| compound | space group | system | theory | remark | principal ²⁷Al hyperfine value (smallest in size) [MHz] | principal ²⁷Al hyperfine value (middle in size) [MHz] | principal ²⁷Al hyperfine value (largest in size) [MHz] |
|---|---|---|---|---|---|---|---|
| α-alumina | R3̄c, #167 | Al-site Ga paired with Al-site Zr (Ga_Al–Zr_Al), charge 0, spin 1/2, about C1 symmetry, nucleus: Al with 6 O at 1.82 to 1.98 Å, 3.64 Å from the atom with the most spin | DFT-HSE06 | this charge is never the stable one; the isotropic part lacks core polarization | 15.0 | 15.2 | 17.8 |